Calculated properties

We ran PBE0-D3(BJ)//ωB97X-D3(BJ) on the gas-phase oxidative addition Pt(acac)2 + CH4 → PtH(acac)2(CH3) (acac: acetylacetonate) (remark: the same calculation in ωB97M-V missed its lab check on transition metals' reaction enthalpies) and found that its heat of reaction ΔH at 298 K is 61.1 kJ/mol.
We ran LDA + Kubo-Greenwood on PBEsol geometries on anti-site disordering in Al3Y (P6_3/mmc) (long-range order parameter S = 0.00, with 1 fully ordered and 0 fully disordered, static lattice, directionally averaged) (remark: not checked against measurements; the lattice partly rebuilt itself on relaxing; a cell changed shape, which a film might not allow) and found that its residual (zero-temperature) resistivity is 123 uOhm cm.
We ran binary-encounter-Bethe (BEB) theory on G0W0 levels//ωB97X-D3(BJ) on gaseous AlMe(tBu) (name: (tert-butyl)(methyl)aluminium) (remark: not checked against measurements) and found that its energy of the electron-impact ionisation cross-section maximum is 66 eV.
When the reaction Ru(cymene)(tmm)* → Ru(cyclo[C(CH(CH3)2)CHCHC(CH2)CHCH])(tmm)* + H* on Ru(0001) precovered with 1.9 tmm per nm² (1.59 nm² cell, cymene: p-cymene, tmm: trimethylenemethane) is calculated with RPBE//rev-vdW-DF2 (remark: the barrier may be too high, as the path starts above the reactants' lowest state; any barrier to entering the layer is left out), the transition-state energy referenced to the vapour-phase reactant is 3.44 eV.
When Bi on Mg's site in rutile MgF2 (P42/mnm) (with the pure elements as reservoirs) is calculated with HSE06 (remark: not checked against measurements), the ΔHf (EF = E_VBM + Eg/2) is 5.99 eV, the defect charge state q (EF at midgap) is 1 e, the E_f(q = +3, EF = E_VBM) is 0.58 eV, the E_f(q = +2, EF = E_VBM) is 0.64 eV, the E_f(q = +1, EF = E_VBM) is 1.26 eV and the E_f(q = 0, EF = E_VBM) is 8.16 eV.
We ran r2SCAN-D4//ωB97X-D3(BJ) on the reactant complex for gas-phase oxidative addition of HBr to Ru(CH2CHCHCH2)(CO)2 to give RuH(CH2CHCHCH2)Br(CO)2 (singlet state) (remark: not checked against measurements) and found that its enthalpy relative to the separated reactants at 298 K is -47.1 kJ/mol.
We ran PBE0-D3(BJ) on r2SCAN+rVV10 geometries on the reaction Si-O + H2 → Si-H + H-O of one molecule with one Si-O bond in Al2SiO5 in non-crystalline form (one typical bond, r(Si–O) = 1.64 Å, CN(attacked Si) = 4 O, CN(leaving O) = 1 Si + 2 Al, θ at O = 128°, 132° relative to the bond) (remark: a learned potential made the glass) and found that its computed band gap at Γ of the host cell before the molecule is added is 6.51 eV, its computed band gap Eg of the simulation cell (Γ point, pre-reactive complex) is 6.62 eV, its computed band gap Eg at Γ for the transition structure is 6.61 eV and its computed zone-center band gap of the reacted supercell is 6.64 eV.
When one impact of a neutral 25 eV Ar atom on bare Al(111) surface (θi = 0° from the normal, aim point 0.1 Å off the topmost Al, impact parameter b = 0.10 Å (top Al) and 1.54 Å (Al, 2.5 Å deep), T_slab = 0 K) is calculated with r2SCAN+rVV10 on r2SCAN geometries (remark: not checked against measurements; one trajectory, not a mean), the E_final − E_initial (relaxed slab + outgoing species at rest vs. untouched slab + free projectile) is 3.23 eV.
When a Si atom occupying a Hf lattice site neighboring a Si atom occupying a Hf lattice site in baddeleyite-type hafnium oxide (q = +1, point group C1) is calculated with RPBE at r2SCAN's lattice, the average Si–O bond length over 3 neighbors, defect's Si with the shorter nearest-O distance, 96-site supercell, single k-point is 1.672 Å and the ⟨d(Si–O)⟩ over 4 neighbours for the defect's Si with the longer nearest O separation (96-site supercell, one k-point) is 1.764 Å.
We ran LAK on r2SCAN geometries on an O atom (bonded to 1 In and 2 Ga; 2.95 Å from the defect) at an O vacancy (charge +2; the missing O was bonded to 2 In and 1 Ga; nearest metals Ga at 2.3 Å, In at 2.5 Å, Zn at 2.6 Å, In at 2.9 Å and Zn at 3.2 Å) in amorphous InGaZnO4 generated with a cooling rate of 3 K/ps (remark: such values missed their lab check; a learned potential made the glass; includes a lasting rearrangement of the glass) and found that its C_Q(¹⁷O) is 4.66 MHz.
When the B-C pair (interstitial B and interstitial C) in Mo (Im-3m) (108-site supercell, 1.58 Å apart, sharing no host neighbours, B beside 4 Mo, C beside 4 Mo) is calculated with r²SCAN, the change in total relaxation volume on association of the two defects is 0.4 Å^3, the largest shift in position of any host atom is 0.42 Å, the Bader charge on B is -0.19 e, the d_min(B-Mo) is 2.00 Å, the Bader charge on C is -1.67 e and the d_min(C-Mo) is 1.94 Å.
We ran r2SCAN+rVV10 on a free-standing (110)-cut membrane of rutile-structured TiO2 (P42/mnm) comprising 6 cationic layers (bare 2×1 supercell of 38 Å² with 1 Al substituting for Ti and 1 interstitial H, dopants at mid-film) (remark: not checked against measurements; the k-mesh can miss a band edge) and found that its ionisation energy I measured to the upper of the slab's two vacuum levels is 7.72 eV, its ionisation energy I measured to the lower of the slab's two vacuum levels is 7.51 eV, its EA (higher-vacuum-level surface) is 5.51 eV, its EA (lower-vacuum-level face) is 5.31 eV and its computed energy gap (counting any surface states) is 2.20 eV.
We ran r²SCAN on zinc blende GaN co-doped with 16.7% Li and 16.7% Ta on the cation sites (no applied stress, one SQS realization with cell contents Ga32Li8Ta8N48) (remark: not checked against measurements) and found that its lattice parameter a is 4.569 Å.
When the reaction HfH(cyclo[CCHCHCHCH])Cp(NH)* → HfH(cyclo[CCHCHCHCH])(NH)* + (Cp)* on Hf/N-terminated HfN(100) is calculated with r2SCAN+rVV10//rev-vdW-DF2 (remark: the same calculation in rev-vdW-DF2 missed its lab check; the saddle has no imaginary mode on a rigid slab; the barrier may be too low, as DFT didn't follow the whole path), the activation energy from the adsorbed reactant is 0.89 eV.
We ran PBEsol on r2SCAN geometries on dissolved Si in IrO2 (P42/mnm) (rich limits set by the pure elements or spontaneous vacancies, ignoring other compounds) (remark: not checked against measurements) and found that its Ir-rich equilibrium activation enthalpy of interstitial diffusion, with its most stable site as the zero of energy is 6.65 eV and its O-rich equilibrium activation enthalpy of interstitial diffusion, with its most stable site as the zero of energy is 9.30 eV.
We ran HSE06 on r2SCAN geometries on an O atom (bonded to 1 In and 2 Ga; 3.28 Å from the defect) at an O vacancy (charge 0; the missing O was bonded to 2 Ga and 1 Zn; nearest metals Ga at 1.6 Å, Zn at 1.7 Å, Ga at 2.2 Å, Ga at 2.6 Å and In at 3.3 Å) in amorphous In-Ga-Zn oxide (In:Ga:Zn = 1:4:1) (remark: such values missed their lab check; a learned potential made the glass) and found that its C_Q(¹⁷O) is 4.59 MHz.
We ran LDA on Mg-doped anatase TiO2 (1 Mg substituting for Ti and 1 interstitial Mg per 8 formula units) (lowest-energy configuration found, zero stress, space group P1, axes of the ideal anatase cell with a ≤ b) (remark: the same calculation in r2SCAN+rVV10 missed its lab check; the cell is polar, so this may be a frozen ferroelectric's response) and found that its fraction of the c-axis ionic permittivity due to the soft mode is 0.10.
When EtSH adsorbed on bare tetragonal SrTiO3(001), SrO-ended (molecular adsorbate, areal density 0.83 nm⁻²) is calculated with rev-vdW-DF2//r2SCAN+rVV10 (remark: not checked against measurements; the real surface's reconstruction is left out; at best metastable, as a reacted form is lower in r2SCAN+rVV10), the Ead (negative values indicate attraction to the surface) is -0.59 eV.
When a freestanding 0.22 nm thick membrane with (110) surface orientation, made of Os2Al3 (I4/mmm) (1 monolayer, 300 K, transport along [1-1-1]) is calculated with PBEsol on rescaled r2SCAN geometries (remark: not checked against measurements), the ballistic conductance normalised to width is 2.46 G₀/nm, the area-normalized ballistic conductance is 0.868 ×10¹⁵ S/m², the ballistic conductance per unit area normalised by its bulk value is 2.80, the σ/σ_bulk in the constant relaxation time approximation with τ = τ_bulk is 3.24 and the majority-spin fraction of the ballistic conductance is 53 %.
When an Au atom occupying a Zr lattice site in monoclinic zirconia (P2_1/c) (0 charge state, S = 1/2, symmetry close to C1) is calculated with HSE06 (remark: this charge is never the stable one), the net spin magnetization summed over all Au sites is 0.01 electrons, the net spin magnetization summed over all O sites is 1.02 electrons and the net spin magnetization summed over all Zr sites is -0.03 electrons.
When the gas-phase reaction ZrCl3(OiPr) → ZrHCl3 + Me2CO is calculated with transition-state theory on PBE0-D3(BJ) (remark: not checked against measurements; the saddle lies below the separated products; a structure keeps a stray imaginary mode), the log10 k∞ (s⁻¹) at 400 °C is -1.7.
When the reaction SiH3CH3(g) → SiH2CH3* + H* (dissociative adsorption) at the two atoms of one dimer (bare Ge and bare Ge) on clean Si(001)-2×1 covered by a two-atomic-layer Ge overlayer (lateral cell area of 2.36 nm²) is calculated with HSE06-D3(BJ)//r2SCAN+rVV10 (remark: r2SCAN+rVV10 missed its lab check on barriers; a lower path may exist), the barrier height referenced to the adsorbed state is 0.70 eV, the ETS relative to separated reactants is 0.13 eV, the Ea,rev is 1.81 eV and the overall barrier height, largest energy difference between any state and a later, higher one is 0.70 eV.
When Ga in place of one Si atom 2.1 Å below the Sc-terminated ScSi(010) surface (axes c < a < b) is calculated with r2SCAN+rVV10 on rescaled rev-vdW-DF2 geometries (remark: the same calculation in rev-vdW-DF2 missed its lab check on pure metals; run without spin, though it may be magnetic), the substitution energy E_sub with GaH3 gas minus 3/2 H2 as the Ga reservoir and solid Si as the Si reservoir is -1.33 eV and the segregation energy E_seg with respect to the same type of site at a depth of 5.4 Å (negative if this site is favoured) is -0.10 eV.
When a Zn atom (neighbours O at 1.97, 2.00 and 2.04 Å; H at 1.67 Å; nearest metal Zn at 2.83 Å; 1.67 Å from the defect) at an O vacancy holding one H (charge 0; as H on metal; the missing O was bonded to 1 Ga and 2 Zn; nearest metals Ga at 1.8 Å, Zn at 1.9 Å, Zn at 1.9 Å, Zn at 3.2 Å and Zn at 3.3 Å) in amorphous gallium-zinc oxide (1:5 Ga:Zn) is calculated with r²SCAN (remark: not checked against measurements; a learned potential made the glass; it may ionize in a larger cell; the isotropic part lacks core polarization; this form is never the stable one in HSE06), the isotropic ⁶⁷Zn hyperfine coupling constant is -12.3 MHz, the zinc-67 principal hyperfine parameter A of smallest magnitude is -8.7 MHz, the ⁶⁷Zn hyperfine principal value (intermediate in magnitude) is -13.4 MHz and the principal ⁶⁷Zn HFCC (largest in magnitude) is -14.9 MHz.